First-principles data

[PBEsol] (1 1 0)-oriented tetragonal TiIn surface (#123), 6.3 Å thick: γ_surf = 1.44 J/m2
[PBE] (11-20)-oriented CuPt-ordered Ga0.5Al0.5As surface, 4.0 Å thick (remark: doubtful: it includes the strain energy of another functional's geometry): γ_surf = 0.54 J/m2
[r²SCAN] (1 0 0)-oriented tetragonal NbSiAs surface (#129), 3.5 Å thick (remark: doubtful: it includes the strain energy of another functional's geometry): γ_surf = 1.90 J/m2
[LDA] (0 1 0)-oriented orthorhombic TiVO4 surface (#65), 13.0 Å thick (remark: doubtful: it includes the strain energy of another functional's geometry): γ_surf = 0.76 J/m2
[PBEsol] (0 1 0)-oriented C54-titanium disilicide surface, 8.2 Å thick: γ_surf = 2.16 J/m2
[r2SCAN+D3(BJ)] Cd3SeS2 (Imm2), (100) surface, 8.4 Å film (remark: doubtful: it includes the strain energy of another functional's geometry): γ_surf = 0.53 J/m2
[PBE] (11-20)-oriented rhombohedral ordered Mg0.5Zn0.5O surface (#166), 4.5 Å thick (remark: doubtful: it includes the strain energy of another functional's geometry): γ_surf = 2.07 J/m2
[PBE] (11-20)-oriented trigonal CoNi2Si6 surface (#164), 3.8 Å thick: γ_surf = 1.37 J/m2
[PBE] (1 0 0)-oriented monoclinic Ga6P3Sb2As surface (#5), 6.1 Å thick: γ_surf = 0.53 J/m2
[PET-OMat-S (machine-learned potential)] (1 1 0)-oriented half-Heusler titanium cobalt antimonide surface, 10.4 Å thick: γ_surf = 1.73 J/m2
[r²SCAN] (11-20)-oriented Nb2CSb MAX phase surface, 5.0 Å thick: γ_surf = 1.84 J/m2
[r2SCAN+rVV10] (0 1 0)-oriented monoclinic ordered In0.75Ga0.25P surface (#8), 10.2 Å thick (remark: doubtful: it includes the strain energy of another functional's geometry): γ_surf = 0.85 J/m2
[AM05] (11-20)-oriented rhombohedral CdHgSeTe surface (#160), 8.9 Å thick: γ_surf = 0.21 J/m2
[PBEsol] (1 1 0)-oriented tetragonal zirconium orthosilicate surface (#141), 4.6 Å thick (remark: doubtful: it includes the strain energy of another functional's geometry): γ_surf = 1.42 J/m2
[SevenNet-l3i5 (machine-learned potential)] (0001)-oriented rhombohedral BaPb3 surface (#166), 5.7 Å thick: γ_surf = 0.08 J/m2
[MACE-MPA-0 (machine-learned potential)] (11-20)-oriented hexagonal ordered Hf0.5Zr0.5 surface (#187), 6.4 Å thick: γ_surf = 1.73 J/m2
[PBE] (1 1 0)-oriented tetragonal LiBi surface (#123), 4.7 Å thick (remark: doubtful: it includes the strain energy of another functional's geometry): γ_surf = 0.37 J/m2
[PBEsol] In5AlN6 (P31m), (10-10) surface, 10.4 Å film: γ_surf = 1.49 J/m2
[PBEsol] (0 1 0)-oriented monoclinic Al2GeSiO7 surface (#8), 7.8 Å thick: γ_surf = 1.68 J/m2
[r²SCAN] (1 1 0)-oriented chalcopyrite copper gallium selenide surface, 5.9 Å thick (remark: doubtful: it includes the strain energy of another functional's geometry): γ_surf = 0.40 J/m2
[PET-OMat-S+D3(BJ) (machine-learned potential)] (1 0 0)-oriented tetragonal Hf4CP4 surface (#139), 6.8 Å thick: γ_surf = 1.07 J/m2
[PBE] (0 1 0)-oriented monoclinic GaAl2As2Sb surface (#8), 6.3 Å thick: γ_surf = 0.62 J/m2
[MACE-MPA-0 (machine-learned potential)] (1 1 0)-oriented cubic CrFeCoZn surface (#216), 6.1 Å thick: γ_surf = 1.46 J/m2
[PET-OMAD-S (machine-learned potential)] (0 0 1)-oriented monoclinic ordered Ge0.5Si0.5O2 surface (#13), 9.3 Å thick: γ_surf = 1.55 J/m2
[PBE] chalcopyrite AgGaSe2 (I-42d), (110) surface, 8.4 Å film (remark: doubtful: it includes the strain energy of another functional's geometry): γ_surf = 0.23 J/m2
[PBE] (11-20)-oriented WC-type tantalum monocarbide surface (#187), 7.6 Å thick (remark: doubtful: it includes the strain energy of another functional's geometry): γ_surf = 2.55 J/m2; vs measured: TaC (phase not stated): mean surface energy 1.29 J/m² (1373 K)
[r²SCAN] (1 0 0)-oriented orthorhombic ruthenium diboride surface, 4.3 Å thick: γ_surf = 2.85 J/m2
[MACE-MPA-0 (machine-learned potential)] (0 1 0)-oriented monoclinic LaBa2TaO6 surface (#12), 6.1 Å thick: γ_surf = 0.97 J/m2
[r2SCAN+rVV10] (0 0 1)-oriented monoclinic NiCoB2 surface (#11), 16.0 Å thick (remark: doubtful: it includes the strain energy of another functional's geometry): γ_surf = 2.77 J/m2
[PBEsol] chalcostibite CuSbS2 (Pnma), (100) surface, 12.0 Å film: γ_surf = 0.47 J/m2
[PET-OMat-S (machine-learned potential)] (11-20)-oriented rhombohedral In3Ga2P3As2 surface (#160), 6.1 Å thick: γ_surf = 0.56 J/m2
[PBE] Bi2Sb2Se3Te3 (Cm), (010) surface, 8.4 Å film: γ_surf = 0.19 J/m2